DFT results

Crystal & Space group & System & Theory & Remark & Result \\
\hline
diamond-cubic Ge & Fd-3m & N on Ge's site next to Si on Ge's site, at the measured lattice, charge 0, spin 1/2, about Cs symmetry, nucleus: Ge with 4 Ge at 2.45 Å, 4.0 Å from the atom with the most spin, mean of 2 alike & PBEsol on HSE06 geometries & the isotropic part lacks core polarization & isotropic hyperfine coupling A$_{iso}$ of the ⁷³Ge nucleus -9.34 MHz; anisotropic ⁷³Ge hyperfine coupling constant b (A∥ = a + 2b) -1.71 MHz \\
MgO & Fm$\bar{3}$m & point defect $\mathrm{Pb_{Mg}}$, charge +1, spin 1/2, about Oh symmetry, nucleus: Mg with 6 O at 2.03 to 2.11 Å, 4.27 Å from the atom with the most spin, mean of 6 alike & HSE06 & the isotropic part lacks core polarization & isotropic HFCC of magnesium-25 -3.77 MHz; b(²⁵Mg) = (A∥ − a)/2 -0.39 MHz \\